Calculated properties

low quartz (silicon dioxide), copper interstitial paired with a hafnium-on-silicon substitution, charge 0, spin 1/2, about C1 symmetry, nucleus: Hf with 4 O at 1.93 to 1.98 Å and 1 Cu at 2.61 Å, part of the defect, 2.61 Å from the atom with the most spin; r2SCAN on HSE06 geometries (remark: hardly checked against measurements for such a metal; this charge is never the stable one; the isotropic part lacks core polarization); isotropic hyperfine coupling constant of ¹⁷⁷Hf 234 MHz; axial part (A∥ − A$_{iso}$)/2 of the ¹⁷⁷Hf hyperfine tensor 9.52 MHz
Ge(110), with one H on each top Ge atom, etch step (*Ge)(*GeH)GeF2 + H2O(g) → (*GeH)GeF2(OH) + *GeH (H2O breaking the Ge-Ge back bond; once the site has reacted with 1 HF), 1.36 nm² cell; rev-vdW-DF2//r2SCAN+rVV10 (remark: not checked against measurements); adsorption energy E$_{ads}$ before reaction (negative = exothermic) -0.21 eV; reaction energy from separated reactants to product -0.20 eV
osmium (P6$_3$/mmc), Te solute atom at an Os lattice site near the I2 SF on (0001); r2SCAN (remark: not checked against measurements; the reference site may not be converged); E$_{seg}$ at the site nearest the fault plane, negative for binding -1.093 eV
H-saturated Si(100)-2×1 (two H per dimer, one on each Si), band of the C-C stretch of CH bonded to two C and Hf (mixed with the bend of CH bonded to two C and Hf; the 2nd highest in wavenumber of 3 such; 5 modes per cell) at the reacting site after the step Si-H* + Hf(MeCp)2Me(OMe) → Si-Hf(MeCp)2(OMe)* + CH4, in-plane cell area of 1.2 nm²; r2SCAN+rVV10 (remark: not checked against measurements; the product may have lower forms); I$_{IR}$ per cell (E ⊥ surface) 1.8 km/mol
CoCp(CO)2 adsorbed on fluorinated bixbyite In2O3(111), with 3.4 bridging F per nm², non-dissociative adsorption, θ = 0.56 nm⁻²; r2SCAN+rVV10; closest bonding distance of adsorbate O to surface In 2.58 angstrom; largest Co-C bond length change, adsorbed minus free molecule 0.017 angstrom; largest-magnitude change in C-C bond length on adsorption (signed) -0.013 angstrom
a-GaZnO (Ga:Zn = 5:1), O atom (bonded to 3 Ga at 1.84 to 1.99 Å), quenched, defect-free, sample ID 7; HSE06 on r2SCAN geometries (remark: such values missed their lab check; a learned potential made the glass); NQCC C_Q for ¹⁷O 5.40 MHz
NaCl-type Al$_{0.75}$Sc$_{0.25}$N with 4.17% Zn and 4.17% Hf substitution on the cation sublattice, fully relaxed Al$_{32}$Sc$_{12}$Hf$_2$Zn$_2$N$_{48}$ supercell, one special quasi-random structure; LDA (remark: the same calculation in HSE06 missed its lab check); computed energy band gap (counting any defect levels) 1.3 eV
ML NbOCl$_2$ (structure type: NbOI$_2$), at +4% strain along the halogen-bridged axis with the other axis held, uniform polarization reversal at fixed lattice; r2SCAN (remark: not checked against measurements); barrier to ferroelectric switching 26.45 meV per 8-atom cell
hydroxylated monoclinic HfO$_2$(-111) with 2.3 terminal and 2.3 bridging OH/nm², reaction O-W(NtBu)2(NMe2)* + H2O → O-W(NtBu)2(OH)* + HNMe2 (co-reactant's ligand exchange; following O-H* + W(NtBu)2(NMe2)2 → O-W(NtBu)2(NMe2)* + HNMe2; the grafted W is bonded to two O of the surface), A = 1.31 nm² per surface cell; ωB97M-V//r2SCAN+rVV10 (remark: r2SCAN+rVV10 missed its lab check on barriers; a higher saddle may lie on the way; the barrier may be largely the molecule's release from another site); barrier height referenced to the adsorbed state 2.18 eV; E$_{TS}$ relative to separated reactants 0.88 eV; reverse activation barrier measured from the adsorbed final state 1.90 eV
aluminium phosphide (F-43m), Zn_Al substitutional defect at a 30° Shockley partial with Al core, Burgers vector 1/6⟨112⟩, line along ⟨110⟩, glide plane (111), core structure: glide set, with its core atoms paired along the line, one defect per 15.5 Å of line; r2SCAN; d$_{NN}$(Zn) at the dislocation core, q = +1 2.28 angstrom; Loewdin partial charge of the zinc atom at the dislocation core, for overall defect charge +1 1.24 e; distance r from the core center, most stable site, charge state +1 0.6 angstrom; percentage excess in Voronoi volume, in the pristine core, at its preferred site in charge state +1 3.0 %
wurtzite aluminum nitride (P6$_3$mc), vacancy on the nitrogen sublattice paired with a zinc-on-aluminum substitution, charge +1, spin 1/2, about Cs symmetry, nucleus: Al with 3 N at 1.84 to 1.85 Å, with the most spin, mean of 2 alike; r2SCAN on HSE06 geometries; ²⁷Al quadrupolar coupling constant 21.2 MHz; spin density integrated over the atom's Voronoi cell 0.214 electrons
a-Al$_2$O$_3$ (7.2 OH/nm²), C atom (in a molecule with no bond to the surface; bonded to H, 2 C and Pt; one of 4 alike) of intact adsorbed Pt(MeCp)Me3, θ = 0.90 nm⁻²; r2SCAN+rVV10 (remark: one small patch, and a learned potential made the glass; the surface is metastable, as it has a lower form); internuclear distance of the carbon-hydrogen bond 1.08 angstrom; d(C–C) 1.43 angstrom; internuclear distance of the carbon-platinum bond 2.33 angstrom; height z (z = 0 at the top heavy atom of the adsorbate-free surface) 2.2 angstrom
HfCp(NMe2)3 adsorbed on bare Ta(110), coverage 0.81 per nm², intact; rev-vdW-DF2 (remark: partly dissociated, with a bond stretched by over 18%); closest bonding distance of adsorbate Hf to surface Ta 3.06 angstrom
Pt growth on Pt(111) by thermal ALD, half-cycle A: PtF$_6$, half-cycle B: N$_2$H$_4$, doses: 10 Pa for 2 s then 100 Pa for 10 s, with 5 s purges; a mean-field microkinetic model on optB88-vdW//rev-vdW-DF2 (worse than guessing on published processes) (remark: this model missed its lab check; etching; that may be false, as this functional puts deposition too far uphill); net areal density of Pt atoms added per cycle at 300 °C -0.16 atoms/nm²; net areal density of Pt atoms added per cycle at 400 °C -0.70 atoms/nm²
rhombohedral Sb2Te3 (R-3m), Pt on Sb's site; DD-RSH-CAM (remark: this charge state isn't settled); d$_{min}$(Pt–Te), q = -1 2.66 angstrom; off-center distance of the Pt dopant, charge state -1 0.21 angstrom
zincblende aluminum antimonide, manganese interstitial; r2SCAN+rVV10 with HSE06 band edges (remark: a lower state may be missing; spin-orbit coupling matters here, and is left out; less sure for a partly filled d or f shell); (+1/+2) level relative to the valence band maximum 0.76 eV; (+1/+2) level's depth below the conduction band minimum 1.00 eV
Al$_3$Ir (P6$_3$/mmc), freestanding [2-1-10]-oriented nanowire, 1.6 nm in diameter,, 56 atoms per unit cell, composition Al$_{42}$Ir$_{14}$, T = 300 K, transport along the wire axis; PBEsol on rescaled r2SCAN geometries (remark: not checked against measurements; partly reconstructed from the ideal cut; a slightly lower magnetic state may exist); ballistic conductance 7.43 G₀; ballistic conductance per unit area 0.287 ×10¹⁵ S/m²; ballistic conductance per unit area relative to bulk 1.07; conductivity normalised by its bulk value at the same constant τ 0.668
near-interface O interstitial in the m-HfO$_2$(001)/a-SiO$_2$ stack, located 5.2 Å inside the amorphous SiO$_2$ layer from interface 2, coordinated by 1 O + 2 Si at charge +1 and by 2 Si at charge -2; TASK (remark: one site in one model; a metastable level in HSE06; the defect moves or rebonds away from this site; not converged with the cell's size; the same calculation in HSE06 missed its lab check); trap level E$_t$(-1/-2) above E$_V$ of monoclinic HfO$_2$ 1.45 eV
isolated Mn_ad on Au(111) (biaxial tension, ε = 3%); transition-state theory on RPBE with r2SCAN+rVV10's prefactor (remark: not checked against measurements; the prefactor is assumed, and may be tenfold off; only a scale, as the barrier is under 3 kT); rate constant k$_{ex}$(25 °C) per path for exchange with a surface atom 5.8e+11 s⁻¹; rate constant k$_{ex}$(100 °C) per path for exchange with a surface atom 8.1e+11 s⁻¹; rate constant k$_{ex}$(250 °C) per path for exchange with a surface atom 1.2e+12 s⁻¹; rate constant k$_{ex}$(400 °C) per path for exchange with a surface atom 1.5e+12 s⁻¹
HZO (P-1), chromium interstitial, chemically ordered alloy; HSE06; d$_{min}$(Cr–O), q = +4 1.79 angstrom; d$_{min}$(Cr–O), q = +3 1.90 angstrom; d$_{min}$(Cr–O), q = +2 1.93 angstrom; d$_{min}$(Cr–O), q = +1 1.97 angstrom; d$_{min}$(Cr–O), q = 0 1.98 angstrom; d$_{min}$(Cr–O), q = -1 2.00 angstrom
non-crystalline In–Ga–Zn oxide with [In]:[Ga]:[Zn] = 1:2:1, O atom (of a hydroxyl; neighbours In at 2.20 Å (which has 5 O), In at 2.20 Å (6 O), Ga at 2.29 Å (5 O); H at 0.994 Å; 0.99 Å from the defect) at interstitial H (charge -1; as a hydroxyl; nearest metals In at 2.6 Å, In at 2.6 Å, Ga at 2.7 Å, Ga at 2.8 Å and Ga at 3.0 Å); LAK on r2SCAN geometries (remark: such values missed their lab check; a learned potential made the glass; metals trap two of the electrons, and in HSE06 such forms are almost never as stable as charge +1; includes a lasting rearrangement of the glass; the sign means little, as η is near 1); NQCC C_Q for ¹⁷O -4.65 MHz; electric-field-gradient (EFG) asymmetry η 0.73
(Ga + Sb)-doped rutile TiO$_2$ (16-f.u. cell, Ti sites substituted with 1 Ga and 1 Sb), lowest-energy configuration found, zero stress, space group Fmm2; DD-PBE0 on r2SCAN+rVV10 geometries (remark: not checked against measurements); computed energy band gap 3.0 eV
interstitial O near the interface of amorphous Al2O3 on bixbyite In2O3(001), 2.7 Å into the amorphous Al2O3 from interface 2, bonded to 1 Al + 1 In + 1 O at charge +2, bonded to 2 Al + 2 In at charge -2, Fermi level at the VBM of bixbyite In2O3, against O2 molecules; HSE06 (remark: one site in one model; not converged with the cell's size; its depth differs with its charge; not checked against measurements); defect formation energy E$_f$ for q = +2 -1.75 eV
WH$_2$(CH$_3$)$_4$ + H$_2$ → WH$_3$(CH$_3$)$_3$ + CH$_4$ (gas-phase protonolysis); PBE0-D3(BJ)//ωB97X-D3(BJ) (remark: the same calculation in ωB97M-V missed its lab check on activation energies); activation enthalpy ΔH‡ at 298 K for the singlet pathway from isolated reactants 43.2 kJ/mol